C2H6Zn (P21/c) was studied in HSE06+D3(BJ), where its computed bandgap energy equals 5.52 eV.
SrLaN (P4/nmm) was studied in SG4, where its c11 equals 38.21 GPa, its c12 equals 77.78 GPa, its c13 equals 10.20 GPa, its c33 equals 20.11 GPa and its c44 equals 13.68 GPa.